First-principles data

the reaction Rh(CH2CHCHCH2)(Cp)* → Rh(CH2CHCHCH2)* + (Cp)* on Rh(111) precovered with 10.2 O per nm², 1.57 nm² cell by harmonic transition-state theory on optB88-vdW//rev-vdW-DF2 (remark: the same calculation in rev-vdW-DF2 missed its lab check on clean surfaces' barriers; the saddle has no imaginary mode on a rigid slab; may be too fast, as any rise to the separated fragments isn't counted) => log10(sr) at 300 °C, with sr the reactive sticking coefficient without blocking by the layer 0.0
the reaction Si3H8* → SiH3SiH2* + SiH3* on Si-terminated C54-TiSi2(111) precovered with 3.7 N(CH3)2 per nm², 1.36 nm² cell by harmonic transition-state theory on optB88-vdW//rev-vdW-DF2 (remark: the same calculation in rev-vdW-DF2 missed its lab check on clean surfaces' barriers; the layer rearranges into a higher form than its reference, and a lower one may exist; a lower path, on which other bonds change too, may exist; any barrier to entering the layer is left out) => log10(sr) at 300 °C, with sr the reactive sticking coefficient without blocking by the layer -13.8
reaction Ir(MeCp)(cod)* → Ir(cod)* + (MeCp)* on Ir(111) precovered with 7.4 O per nm², 1.61 nm² cell, cod: 1,5-cyclooctadiene by harmonic transition-state theory on rev-vdW-DF2 (remark: this method missed its lab check on clean surfaces' barriers; any barrier to entering the layer is left out; DFT didn't follow the whole path; may be too fast, as any rise to the separated fragments isn't counted) => log10(sr) at 300 °C, with sr the reactive sticking coefficient without blocking by the layer -6.4
reaction Al(N(CH3)2)3* → Al(N(CH3)2)2* + N(CH3)2* on Al/Ni-terminated NiAl(110) precovered with 2.4 Me-amd per nm², 1.64 nm² cell, Me-amd: N,N'-dimethylacetamidinate by harmonic transition-state theory on RPBE//rev-vdW-DF2 (remark: the saddle has no imaginary mode on a rigid slab; any barrier to entering the layer is left out; may be too fast, as any rise to the separated fragments isn't counted) => log10(sr) at 300 °C, with sr the reactive sticking coefficient without blocking by the layer -40.6
reaction AlI₃* → AlI₂* + I* on Al/Rh-terminated RhAl(110) precovered with 4.9 I per nm², 1.01 nm² cell by harmonic transition-state theory on RPBE//rev-vdW-DF2 (remark: the barrier may be too high, as the path starts above the reactants' lowest state; any barrier to entering the layer is left out; no saddle, and the path may rise further; may be too fast, as any rise to the separated fragments isn't counted) => log10(sr) at 300 °C, with sr the reactive sticking coefficient without blocking by the layer -22.0
reaction AlH3(N(CH3)3)* → AlH3* + N(CH3)3* on Mo(110) precovered with 2.3 (Cp) per nm², 1.75 nm² cell by harmonic transition-state theory on RPBE//rev-vdW-DF2 (remark: may be too fast, as any rise to the separated fragments isn't counted) => log10(sr) at 300 °C, with sr the reactive sticking coefficient without blocking by the layer 0.0
dissociation of Si₂Cl₆* into SiCl₂SiCl₃* and Cl* on the Si-terminated Mo₃Si(110) surface precovered with 8.9 Si atoms/nm², 1.35 nm² cell by harmonic transition-state theory on RPBE//rev-vdW-DF2 (remark: the saddle is mainly another motion than the bond's breaking; may be too fast, as any rise to the separated fragments isn't counted) => log10 of the reaction probability per incident gas molecule at 300 °C -16.1
the reaction SiHCl3* → SiCl3* + H* on Si-terminated TaSi2(10-12) precovered with 7.9 Br per nm², 1.53 nm² cell by harmonic transition-state theory on optB88-vdW//rev-vdW-DF2 (remark: the same calculation in rev-vdW-DF2 missed its lab check on clean surfaces' barriers; the layer has a lower arrangement that the search missed; the barrier may be too high, as the path starts above the reactants' lowest state; the surface itself rearranges; the layer rearranges into a higher form than its reference, and a lower one may exist; may include a further rebuilding of the surface; may be too fast, as any rise to the separated fragments isn't counted) => log10(sr) at 300 °C, with sr the reactive sticking coefficient without blocking by the layer -18.0
CH₃OH* → CH₃O* + H* on Ru(0001) precovered with 0.6 cymene nm⁻², 1.59 nm² cell, cymene: p-cymene by harmonic transition-state theory on rev-vdW-DF2 (remark: this method missed its lab check on clean surfaces' barriers; any barrier to entering the layer is left out) => log10(sr) at 300 °C, with sr the reactive sticking coefficient without blocking by the layer -1.8
SiH₃N(CH₃)₂(ad) → SiH₂N(CH₃)₂(ad) + H(ad) on Co/Si-terminated CoSi(100) precovered with PF₃ at 4.3 × 10¹⁴ cm⁻², 1.17 nm² cell by harmonic transition-state theory on r2SCAN+rVV10//rev-vdW-DF2 (remark: the same calculation in rev-vdW-DF2 missed its lab check on clean surfaces' barriers; the slab's lower magnetic state isn't used; may be too fast, as any rise to the separated fragments isn't counted) => log10(sr) at 300 °C, with sr the reactive sticking coefficient without blocking by the layer 0.0
dissociation of adsorbed Ti(CH₃)Cl₃ into adsorbed Ti(CH₃)Cl₂ and Cl on the H-covered, Al-terminated Al₃Ti(110) surface (17.1 H nm⁻²), 1.4 nm² cell by harmonic transition-state theory on RPBE//rev-vdW-DF2 (remark: the search may have missed a lower arrangement of the layer; any barrier to entering the layer is left out; may be too fast, as any rise to the separated fragments isn't counted) => log10(sr) at 300 °C, with sr the reactive sticking coefficient without blocking by the layer -6.7
surface reaction WOF₄_ad → WOF₃_ad + F_ad on Si-terminated WSi₂(112) (tetragonal phase) in the presence of 7.2 coadsorbed H per nm², 1.24 nm² cell by harmonic transition-state theory on rev-vdW-DF2 (remark: this method missed its lab check on clean surfaces' barriers; the barrier may be too high, as the path starts above the reactants' lowest state; the layer rearranges into a higher form than its reference, and a lower one may exist; any barrier to entering the layer is left out; may be too fast, as any rise to the separated fragments isn't counted) => log10(sr) at 300 °C, with sr the reactive sticking coefficient without blocking by the layer -5.8
reaction Ni(CH2CHCH2)(Cp)* → Ni(CH2CHCH)(Cp)* + H* on Ni-terminated δ-Ni2Si(100) (axes b < a < c) precovered with 22.9 Ni per nm², 1.05 nm² cell by harmonic transition-state theory on RPBE//rev-vdW-DF2 (remark: the barrier may be too high, as the path starts above the reactants' lowest state; the program warned about an electronic state; may be too fast, as any rise to the separated fragments isn't counted) => log10 of the reaction probability per incident gas molecule at 300 °C 0.0
reaction SiCl4* → SiCl3* + Cl* on Si-terminated PtSi(011) (axes b < a < c) precovered with 5.7 Cl per nm², 1.58 nm² cell by harmonic transition-state theory on r2SCAN+rVV10//rev-vdW-DF2 (remark: the same calculation in rev-vdW-DF2 missed its lab check on clean surfaces' barriers; the barrier may be too high, as the path starts above the reactants' lowest state; the saddle has no imaginary mode on a rigid slab; the layer rearranges into a higher form than its reference, and a lower one may exist; may be too fast, as any rise to the separated fragments isn't counted) => log10(sr) at 300 °C, with sr the reactive sticking coefficient without blocking by the layer -21.3
the reaction SiCl4* → SiCl3* + Cl* on Si-terminated MnP-type RhSi(011) (axes b < a < c) precovered with 3.8 CH2CHCH2 per nm², 1.58 nm² cell by harmonic transition-state theory on rev-vdW-DF2 (remark: this method missed its lab check on clean surfaces' barriers; counts from the reactant's rearranged layer; the top may be too high, as its layer is in a higher form than the reactant's; the barrier may be too low, as DFT didn't follow the whole path; may be too fast, as any rise to the separated fragments isn't counted) => log10(sr) at 300 °C, with sr the reactive sticking coefficient without blocking by the layer -17.0
Si₂Cl₆ decomposition (Si₂Cl₆* → 2 SiCl₃*) on Si-terminated NbSi₂(101̄2) predosed with 3.3 N(CH₃)₂ per nm², 1.53 nm² cell by harmonic transition-state theory on r2SCAN+rVV10//rev-vdW-DF2 (remark: the same calculation in rev-vdW-DF2 missed its lab check on clean surfaces' barriers; the surface itself rearranges; the layer rearranges into a higher form than its reference, and a lower one may exist; the search may have missed a lower arrangement of the layer; a lower path, on which other bonds change too, may exist; only an estimate, as no saddle converged; may be too fast, as any rise to the separated fragments isn't counted) => log10(sr) at 300 °C, with sr the reactive sticking coefficient without blocking by the layer -17.6
reaction Cu(hfac)(cod)* → Cu(cyclo[CCH2CH2CHCHCH2CH2CH])(hfac)* + H* on Al-terminated θ-CuAl2(001) precovered with 13.7 H per nm², 1.83 nm² cell, cod: 1,5-cyclooctadiene, hfac: hexafluoroacetylacetonate by harmonic transition-state theory on rev-vdW-DF2 (remark: this method missed its lab check on clean surfaces' barriers; the barrier may be too high, as the path starts above the reactants' lowest state; the surface itself rearranges; the layer rearranges into a higher form than its reference, and a lower one may exist; may include a further rebuilding of the surface; a lower path, on which other bonds change too, may exist; any barrier to entering the layer is left out; may be too fast, as any rise to the separated fragments isn't counted) => log10(sr) at 300 °C, with sr the reactive sticking coefficient without blocking by the layer -2.9
the reaction Ni(CH2CHCH2)2* → Ni(CH2CHCH2)(CH2CHCH)* + H* on Si-terminated NiSi2(111) precovered with 7.8 H per nm², 1.15 nm² cell by harmonic transition-state theory on r2SCAN+rVV10//rev-vdW-DF2 (remark: the same calculation in rev-vdW-DF2 missed its lab check on clean surfaces' barriers; the barrier may be too high, as the path starts above the reactants' lowest state; the layer rearranges into a higher form than its reference, and a lower one may exist; may be too fast, as any rise to the separated fragments isn't counted) => log10(sr) at 300 °C, with sr the reactive sticking coefficient without blocking by the layer -6.4
surface reaction MoO₂Br₂_ad → MoOBr₂_ad + O_ad on Si-terminated MoSi₂(112) (tetragonal phase) in the presence of 5.6 coadsorbed I per nm², 1.24 nm² cell by harmonic transition-state theory on RPBE//rev-vdW-DF2 (remark: the barrier may be too high, as the path starts above the reactants' lowest state; the surface itself rearranges; the layer rearranges into a higher form than its reference, and a lower one may exist; the search may have missed a lower arrangement of the layer; may be too fast, as any rise to the separated fragments isn't counted) => log10(sr) at 300 °C, with sr the reactive sticking coefficient without blocking by the layer -21.9
the reaction AlI3* → AlI2* + I* on Al-terminated Al3Ta(110) precovered with 8.6 CH3O per nm², 1.4 nm² cell by harmonic transition-state theory on optB88-vdW//rev-vdW-DF2 (remark: the same calculation in rev-vdW-DF2 missed its lab check on clean surfaces' barriers; the layer has a lower arrangement that the search missed; the surface itself rearranges; only an estimate, as no saddle converged; may be too fast, as any rise to the separated fragments isn't counted) => log10(sr) at 300 °C, with sr the reactive sticking coefficient without blocking by the layer -3.3
surface reaction RuF₅* → RuF₄* + F* on CsCl-type RuSi (110), Ru/Si-terminated, carrying 6.2 Cl per nm² beforehand, 0.97 nm² cell by harmonic transition-state theory on RPBE//rev-vdW-DF2 (remark: the saddle has no imaginary mode on a rigid slab; the surface itself rearranges; the search may have missed a lower arrangement of the layer; may be too fast, as any rise to the separated fragments isn't counted) => log10(sr) at 300 °C, with sr the reactive sticking coefficient without blocking by the layer -1.4
reaction Ru(chd)(CO)3* → Ru(CO)3* + chd* on Al-terminated RuAl(100) precovered with 1.2 chd per nm², 1.61 nm² cell, chd: 1,3-cyclohexadiene by harmonic transition-state theory on r2SCAN+rVV10//rev-vdW-DF2 (remark: the same calculation in rev-vdW-DF2 missed its lab check on clean surfaces' barriers; a lower path may have been missed; any barrier to entering the layer is left out; DFT didn't follow the whole path; may be too fast, as any rise to the separated fragments isn't counted) => log10(sr) at 300 °C, with sr the reactive sticking coefficient without blocking by the layer -0.8